According to GGA-PBE, neutral interstitial Cu (Cu_i) in Al2Cu in P-3m1 (27-atom simulation cell) has a DOS near EF (about ±0.4 eV) of 0.268 states/eV per atom.